Computed values

Compound  Case  Theory  Shortest Co-Rh distance [Å]  Bader charge of the Co solute [e]  Expansion normal to the boundary, relative to the clean one [Å]  Magnetic moment of the Co solute [μB]
Co at the Σ5 (001) twist grain boundary in fcc Rh  substituting for Rh, 1.38 solute atoms per nm²  r²SCAN  2.62  0.49  -0.02  2.15